DFT results

Crystal	Theory	Remark	Adsorption energy (negative if bound) [eV]	Formation energy (against HCl(g), SiH4(g), HI(g) and H2(g)) [eV]
SiCl2I2 adsorbed on Si-terminated ZrSi2(021) (axes c < a < b)	r²SCAN+rVV10//rev-vdW-DF2	the same calculation in rev-vdW-DF2 missed its lab check	-0.62	-3.61